DFT results

crystal  symmetry  functional  remark  result
Ba2MgBi2  Ibam  r²SCAN+rVV10  -  modulus of rigidity (G) 15.8 GPa; tensile modulus 40.5 GPa; lateral contraction ratio ν 0.29; ρ 6.08 g/cm³; bulk modulus 31.5 GPa; elastic anisotropy (universal index) 0.37
NiBi4  P4/nbm  r²SCAN+rVV10  -  real permittivity ε′ at 633 nm -9.9; ε″(633 nm) 31
MnCoNiSi  F-43m  r2SCAN meta-GGA  -  mean atomic volume 11.4 Å3/atom
Ba8Ni6N7  C2/c  HSE06 hybrid DFT  -  calculated electronic band gap 0.79 eV
Y2CoRhGa  Imm2  r2SCAN meta-GGA  -  stiffness coefficient c11 149 GPa; stiffness coefficient c12 78.1 GPa; stiffness coefficient c13 87.3 GPa; stiffness coefficient c22 154 GPa; stiffness coefficient c23 59.9 GPa; stiffness coefficient c33 169 GPa
Cu2O(SeO4)  C2/c  r2SCAN meta-GGA  -  d_NN(Se–O) 1.64 angstrom; d_NN(Cu–O) 1.92 angstrom
Y2MgIr4Sn3  P-4m2  r2SCAN meta-GGA  -  ρ 10.7 g/cm³
C14H24CuN2O10S4  P-1  r²SCAN+rVV10  -  effective mass of electrons along the crystallographic b axis 34 m_e
ZrNb14W  Cmmm  r2SCAN meta-GGA  -  nearest-neighbour Nb–Nb distance 2.82 angstrom; d_NN(Nb–W) 2.84 angstrom; d_NN(Zr–Nb) 2.87 angstrom
Ti3ZnGa2  P4/mmm  r2SCAN meta-GGA  metallic, and in good metals electrons carry most of the heat  K/G 1.66; longitudinal wave velocity 5.94 km/s; v_t 3.43 km/s; average speed of sound 3.81 km/s; T_D 455 K; glass limit of κ_lat 1.1 W/m-K
CaYBiSe4  P2/m  r²SCAN+rVV10  -  average partial charge on calcium by Bader partitioning 1.51 e; average partial charge on yttrium by Bader partitioning 1.97 e; average partial charge on bismuth by Bader partitioning 1.13 e; average partial charge on selenium by Bader partitioning -1.15 e
MnInTiSe3  P21/m  r2SCAN meta-GGA  With all its spins parallel, the crystal lies 27 meV per spin above this order in r2SCAN, which is far less than in the model. So its spins don't follow the model, and none of these values can be relied on  Néel transition temperature 207 K; MFA critical temperature T_c 595 K; Weiss temperature -379 K; magnon bandwidth W 346 meV; maximum magnon propagation speed 29 km/s